First-principles data

DFT (r2SCAN) gives the silicon-calcium pair (Si(Al)–Ca(Al)) in wurtzite AlN (most stable geometry for each charge state) (remark: the spin is unsure; the pair may not be bound; not checked against measurements) a relaxation volume of the defect with charge +2, electron chemical potential at the VBM of 9.3 Å^3, a relaxation volume of the defect with charge +2, electron chemical potential at the CBM of 22.8 Å^3, a sensitivity of the defect formation energy to biaxial tensile strain in the (001) plane, charge state +2, electron chemical potential at the VBM of -26 meV/%, a strain sensitivity of the defect formation energy under [100] uniaxial tensile stress, signed minimum over orientations (q = +2, Fermi level at VBM) of -33 meV/% and an upper limit over orientations of the formation energy vs. tensile strain slope, uniaxial stress along [100], charge +2, Fermi energy at the valence band edge of 5 meV/%.
hybrid DFT (HSE06) gives the vacancy-gallium pair (v(In)–Ga(In)) in cubic In2O3 (most stable geometry for each charge state) (remark: not checked against measurements) a V_rel (q = 0) of -5.4 Å^3.
hybrid DFT (HSE06) gives the yttrium-carbon pair (Y(Hf)–C(O)) in polar orthorhombic HfO2 in Pca21 (most stable geometry for each charge state) (remark: not checked against measurements) a relaxation volume of the defect with charge -1, electron chemical potential at the VBM of 10.6 Å^3, a relaxation volume of the defect with charge -1, electron chemical potential at the CBM of 9.2 Å^3, a sensitivity of the defect formation energy to biaxial tensile strain in the (001) plane, charge state -1, electron chemical potential at the VBM of -92 meV/% and a formation energy strain slope, uniaxial tension ∥ [100], q = -1, EF − E_VBM = 0 of -64 meV/%.
DFT-PBEsol predicts that a molybdenum interstitial defect (Mo(i)) in 3C-CSi (minimum-energy geometry along the jump path) (remark: not checked against measurements) has a relaxation volume of the defect with charge +1, electron chemical potential at the VBM of 17.6 Å^3 and a relaxation volume of the defect with charge +1, electron chemical potential at the CBM of 16.9 Å^3.
DFT (r2SCAN) gives a zirconium-on-gallium substitution (Zr(Ga)) in cubic GaP (most stable geometry for each charge state) (remark: not checked against measurements) a V_rel (q = 0) of 13.1 Å^3, a min. slope of formation energy vs. (001) biaxial tensile strain across orientational variants of the defect, charge 0 of -99 meV/%, an upper bound over defect orientations of the formation energy change per unit tensile biaxial strain in the (001) plane, defect charge 0 of -50 meV/%, a rate of change of the formation energy with uniaxial-stress tensile strain along [110], q = 0, lowest value over orientations of -49 meV/% and a dE_f/dε for uniaxial stress ∥ [110] (ε > 0 in tension, q = 0, max. over orientations) of -24 meV/%.
DFT (r2SCAN) gives the hydrogen-yttrium pair (H(i)–Y(Zr)) in m-O2Zr (most stable geometry for each charge state) (remark: not checked against measurements) a V_rel (q = 0) of 6.2 Å^3, a rate of change of formation energy with (001) in-plane biaxial tensile strain at charge 0 of -147 meV/% and a strain coefficient of the formation energy for uniaxial stress along [100], tension positive, charge state q = 0 of -38 meV/%.
DD-r²SCAN gives the tin-iron pair (Sn(Ga)–Fe(Ga)) in β-Ga2O3 in C2/m (most stable geometry for each charge state) (remark: not checked against measurements) a relaxation volume of the defect with charge +1, electron chemical potential at the VBM of 8.0 Å^3 and a relaxation volume of the defect with charge +1, electron chemical potential at the CBM of 15.2 Å^3.
DFT (r2SCAN) predicts that the magnesium-hafnium pair (Mg(Al)–Hf(Al)) in corundum (Al2O3) (most stable geometry for each charge state) (remark: not checked against measurements) has a V_rel (q = 0) of 14.0 Å^3, a rate of change of formation energy with (001) in-plane biaxial tensile strain at charge 0 of -373 meV/%, a rate of change of the formation energy with uniaxial-stress tensile strain along [100], q = 0, lowest value over orientations of -140 meV/% and a dE_f/dε for uniaxial stress ∥ [100] (ε > 0 in tension, q = 0, max. over orientations) of -124 meV/%.
DFT-PBEsol gives the vacancy-carbon pair (v(O)–C(O)) in hexagonal GeO2 (minimum-energy geometry along the jump path) (remark: a rival form or path lies close; not checked against measurements) a relaxation volume of the defect with charge -2, electron chemical potential at the VBM of -15.8 Å^3 and a relaxation volume of the defect with charge -2, electron chemical potential at the CBM of -25.7 Å^3.
DD-r²SCAN predicts that Sn on Ga's site next to a vacancy of Ga in zinc-blende GaAs in F-43m (in its lowest form at each charge) has a V_rel (q = 0) of -1.6 Å^3, a min. slope of formation energy vs. (001) biaxial tensile strain across orientational variants of the defect, charge 0 of -18 meV/%, an upper bound over defect orientations of the formation energy change per unit tensile biaxial strain in the (001) plane, defect charge 0 of 32 meV/%, a rate of change of the formation energy with uniaxial-stress tensile strain along [110], q = 0, lowest value over orientations of -32 meV/% and a dE_f/dε for uniaxial stress ∥ [110] (ε > 0 in tension, q = 0, max. over orientations) of 27 meV/%.
DFT (r2SCAN) gives the vacancy-zirconium pair (v(In)–Zr(In)) in zinc blende InP in F-43m (minimum-energy geometry along the jump path) (remark: this method missed its lab check) a relaxation volume of the defect with charge -2, electron chemical potential at the VBM of -17.3 Å^3 and a relaxation volume of the defect with charge -2, electron chemical potential at the CBM of -44.7 Å^3.
hybrid DFT (HSE06) gives the vacancy-magnesium pair (v(Sc)–Mg(Sc)) in bixbyite O3Sc2 (minimum-energy geometry along the jump path) (remark: the pair may not be bound; a rival form or path lies close; not checked against measurements) a relaxation volume of the defect with charge -4, electron chemical potential at the VBM of 12.2 Å^3 and a relaxation volume of the defect with charge -4, electron chemical potential at the CBM of 7.0 Å^3.
DD-r²SCAN gives Al on Y's site next to interstitial O in cubic Y2O3 in Ia-3 (in its lowest form at each charge) (remark: not checked against measurements) a V_rel (q = 0) of -7.6 Å^3, a min. slope of formation energy vs. (001) biaxial tensile strain across orientational variants of the defect, charge 0 of 47 meV/%, an upper bound over defect orientations of the formation energy change per unit tensile biaxial strain in the (001) plane, defect charge 0 of 91 meV/%, a rate of change of the formation energy with uniaxial-stress tensile strain along [110], q = 0, lowest value over orientations of -2 meV/% and a dE_f/dε for uniaxial stress ∥ [110] (ε > 0 in tension, q = 0, max. over orientations) of 58 meV/%.
DFT (r2SCAN) gives the tungsten-silicon pair (W(Hf)–Si(Hf)) in HfO4Zr in Pc (ordered alloy, lowest-energy configuration for each charge state) (remark: not checked against measurements) a V_rel (q = 0) of -0.1 Å^3.
DFT (r2SCAN) gives the calcium-beryllium pair (Ca(Ga)–Be(Ga)) in wurtzite GaN in P63mc (most stable geometry for each charge state) (remark: not checked against measurements) a relaxation volume of the defect with charge -1, electron chemical potential at the VBM of 3.3 Å^3, a relaxation volume of the defect with charge -1, electron chemical potential at the CBM of -2.4 Å^3, a sensitivity of the defect formation energy to biaxial tensile strain in the (001) plane, charge state -1, electron chemical potential at the VBM of -58 meV/%, a strain sensitivity of the defect formation energy under [100] uniaxial tensile stress, signed minimum over orientations (q = -1, Fermi level at VBM) of -31 meV/% and an upper limit over orientations of the formation energy vs. tensile strain slope, uniaxial stress along [100], charge -1, Fermi energy at the valence band edge of -12 meV/%.